Simulation summary

* KZnSb in P6̄m2, In atom occupying a Zn lattice site (InZn), 1 of 8 replaced: r2SCAN+D3(BJ) (remark: doubtful: the moment doesn't fit the electron count, so bands are partly filled on this k-mesh) net spin moment of the cell 0.652 μB, largest spin moment on one atom 0.087 μB
* RbVP2S7 in C2, Br substituting for S (site 2 of 4), 1 in 28: DFT (PBEsol) substitution energy 0.42 eV
* Co₄PtNi₃(112̄0) surface in R3m, 3.8 Å thin film: DFT (PBEsol) (remark: doubtful) density of states within about 0.2 eV of the Fermi level 1.490 states/eV per atom, spin polarisation near the Fermi level -66.71 %
* SrCuAs in I4₁md, neutral Cu monovacancy (VCu), 54-atom cell, chemical potentials of the pure elements: r2SCAN+D3(BJ)-ATM formation energy 0.29 eV
* IrSnSe₄ in C2/m, 2D slab, 1-layer: rVV10 density of states within about 0.2 eV of the Fermi level 0.886 states/eV per atom
* SrAgZn₂In in C2, Pd atom occupying an Ag lattice site (PdAg), 1 of 5 replaced: DFT (PBEsol) density of states within about 0.4 eV of the Fermi level 0.506 states/eV per atom
* HfTa₄C₃N in Cm: SG4 density of states within about 0.4 eV of the Fermi level 0.399 states/eV per atom, energy of mixing from HfTa4N4 and HfTa4C4 in the I4/m structure -2.106 meV/atom
* Te(010) surface in P2₁2₁2₁, 12.7 Å thin film: DFT (r2SCAN) electron affinity 4.15 eV [experiment: Te (P3121): electron affinity 4.6 eV]